We ran r2SCAN on interstitial Ga atom in the vicinity of the a-Al$_2$O$_3$/a-InGa$_3$Zn$_2$O$_8$ interface (1.3 Å into the amorphous InGa3Zn2O8 from interface 1, bonded to 4 O at charge +3, bonded to 1 Ga + 3 O at charge +1) (remark: one site in one model; shallow levels aren't counted; includes a wider rearrangement of the stack; the defect moves or rebonds away from this site) and found that its stable charge across the gap of amorphous InGa3Zn2O8 is 3 e.
We ran HSE06 on substitutional tin (Sn_Ga) near the interface in an amorphous HfO$_2$-on-InGa$_3$Zn$_2$O$_8$ stack, both layers amorphous (1.4 Å deep in the a-InGa$_3$Zn$_2$O$_8$ layer measured from interface 1, bonded to 5 O) (remark: one site in one model; shallow levels aren't counted; includes a wider rearrangement of the stack; a lower state of another sort isn't counted) and found that its stable charge across the gap of amorphous InGa3Zn2O8 is 1 e.